First-principles data

We ran r2SCAN+rVV10 on Cs2SeCl6 (Fm-3m) and found that its mean Bader basin volume (Cs) is 35.1 Å³, its mean Bader basin volume (Se) is 13.4 Å³ and its mean Bader basin volume (Cl) is 30.2 Å³.